## BaSr2Al3Si3H3 [R3]
r2SCAN results
remark: doubtful: it includes the strain energy of another functional's geometry
formation energy referenced to the P3m1 phases of SrAlSiH and BaAlSiH: 3.495 meV atom⁻¹